DFT results

aluminum nitride, Al on the N site (Al_N), charge -1, spin 1/2, about Cs symmetry, nucleus: Al with 4 N at 1.86 to 1.90 Å, 4.84 Å from the atom with the most spin, mean of 2 alike
functional: DD-PBE0 on HSE06 geometries
remark: rough, as it's sensitive to the k-mesh; the isotropic part lacks core polarization
²⁷Al isotropic hyperfine coupling constant: 10.8 MHz
b(²⁷Al) = (A_∥ − A_iso)/2: 1.73 MHz

sapphire (alumina), Al self-interstitial (Al_i), charge 0, spin 1/2, about C3 symmetry, nucleus: Al with 3 O at 1.81 Å, part of the defect and with the most spin
functional: PBEsol on HSE06 geometries
remark: the state is in doubt; the isotropic part lacks core polarization
²⁷Al isotropic hyperfine coupling constant: 732 MHz
b(²⁷Al) = (A_∥ − A_iso)/2: 31.0 MHz